DFT results

When an In atom (with a share of the trapped electrons; neighbours O at 2.04, 2.29, 2.41 and 2.55 Å; nearest metal In at 2.98 Å; 2.51 Å from the defect) at interstitial H (charge -1; as a hydroxyl; nearest metals In at 2.5 Å, In at 2.6 Å, In at 2.7 Å, In at 2.7 Å and In at 3.0 Å) in In-Ga-Zn oxide (amorphous, 10:1:1 metal atomic ratio) is calculated with HSE06 on r2SCAN geometries (remark: such values missed their lab check, which had only other elements; a learned potential made the glass; it may ionize in a larger cell; metals trap two of the electrons, and in HSE06 such forms are almost never as stable as charge +1; includes a lasting rearrangement of the glass), the quadrupole coupling C_Q of ¹¹⁵In is -546 MHz and the field-gradient asymmetry η is 0.21.